Within r2SCAN+rVV10, C22I14 in #12 is found to have a V/N of 23.8 Å3/atom.

Within MACE-MPA-0 (machine-learned potential), Ga7NP3As3 in #160 is found to have a V/N of 20.8 Å3/atom.

Within rev-vdW-DF2, Ti3Ga3Al2 in #47 is found to have a V/N of 15.8 Å3/atom.

Within SevenNet-0 (machine-learned potential), TiVIr6 in #187 (at p = 5 GPa) is found to have a V/N of 14.1 Å3/atom.